DFT results

Crystal & Case & Theory & Remark & Result \\
\hline
V-doped Ge (Fd-3m, 3.4×10²⁰ cm⁻³, 0.781 at.% substitutional V) & periodic dopants in charge state q = 0, undoped lattice parameters from r2SCAN, w/o SOC, CB edge taken as E$_c$(L) & LAK on r²SCAN geometries & not checked against measurements & shift of the valence band edge on doping (aligned at the host's cores) -0.034 eV; spectral weight kept by the valence band edge 93 %; share of the valence band edge on V 4.9 %; spin splitting of the valence band edge (minority minus majority) 0.052 eV; shift of the conduction band edge on doping (aligned at the host's cores) 0.040 eV; spectral weight kept by the conduction band edge 94 % \\
F-43m GaAs containing 3.4×10²⁰ cm⁻³ of Hg_Ga defects (1.56% of Ga sites) & neutral dopants on a regular lattice, r2SCAN cell of the dopant-free crystal, SOC off & r²SCAN & not checked against measurements & shift of the valence band edge on doping (aligned at the host's cores) 0.104 eV; spectral weight kept by the valence band edge 85 %; share of the valence band edge on Hg 4.2 %; shift of the conduction band edge on doping (aligned at the host's cores) 0.022 eV; spectral weight kept by the conduction band edge 99 %; share of the conduction band edge on Hg 0.3 % \\